Calculated properties

K3Si3B2O10Cl [P21212, No. 18] by DFT-r2SCAN => volume 13.6 Å³/atom
Al2PdBa [Cmcm, No. 63] by DFT-r2SCAN => volume 24.7 Å³/atom
AgCs3O [P63/mmc, No. 194] by DFT-r2SCAN => volume 40.6 Å³/atom
SnZnS2 [P3m1, No. 156] by r2SCAN+rVV10 => volume 22.8 Å³/atom
LuAgCs2I6 [Fm-3m, No. 225] by r2SCAN+rVV10 => volume 41.9 Å³/atom
YBeCl [P-3m1] by r2SCAN+rVV10 => volume 21.3 Å³/atom
USr2N3Cl [P-6m2, No. 187] by DFT-r2SCAN => volume 20.2 Å³/atom
RuTi6As [Pm-3, No. 200] by DFT-r2SCAN => volume 15.7 Å³/atom
AuLiNa2Te2 [C2/c, No. 15] by r2SCAN+rVV10 => volume 28.1 Å³/atom
OsSc [Pm-3m, No. 221] by DFT-r2SCAN => volume 16.5 Å³/atom
Cs3Na2LiSb2 [P63/mmc] by DFT-r2SCAN => volume 41.5 Å³/atom
potassium cyanate [Ima2, No. 46] by DFT-r2SCAN => volume 15.9 Å³/atom
AgAlSnSe4 [I-4] by r2SCAN+rVV10 => volume 26.7 Å³/atom
TlCs3Cl4 [Pm-3m, No. 221] by DFT-r2SCAN => volume 40.6 Å³/atom
Rh3Ge4 [I41/a] by DFT (LDA) => volume 15.4 Å³/atom
AlTeI [Pnnm, No. 58] by r2SCAN+rVV10 => volume 35.9 Å³/atom
chalcopyrite BeGeN2 by DFT-r2SCAN => volume 9.2 Å³/atom
Ag4IBr4Cl [Cm, No. 8] by r2SCAN+rVV10 => volume 26.0 Å³/atom
LiBiC2O6 [Pmn21, No. 31] by DFT-r2SCAN => volume 11.2 Å³/atom
CsClF4 [C2/m] by DFT-HSE06 => volume 20.6 Å³/atom
CsPt2Se3 [R-3m], no spin by r2SCAN+rVV10 => volume 27.9 Å³/atom
BiLa3O4F4 [P-43m, No. 215] by DFT-r2SCAN => volume 15.7 Å³/atom
TaBiSr2O6 [P21/c, No. 14] by DFT-r2SCAN => volume 14.7 Å³/atom
SrZn2As2 [P-3m1] by DFT-HSE06 => volume 22.6 Å³/atom